Calculated properties

interstitial O in amorphous InGaZnO4 (cooling rate of 270 × 10¹² K/s), local structure when q = 0: peroxide unit, one O bound to Ga/Zn at 1.95/2.02 Å, the other to Zn/In at 1.95/2.15 Å | HSE06 hybrid DFT (remark: a learned potential made the glass; not checked against measurements, and a related check on crystals missed; a single hole may be bound too weakly; one site in one model) | correlation energy U including structural relaxation: -0.75 eV
an O vacancy near the interface of nitrided SiO2 on the polar faces of 4H-SiC, 4.3 Å into the amorphous SiO2 from interface 2, the C face, (000-1), of 4H-SiC against nitrided SiO2, at a site bonded to 2 Si | TASK (remark: one site in one model; not converged with the cell's size; the same calculation in HSE06 missed its lab check) | U_eff (q = +1): -1.39 eV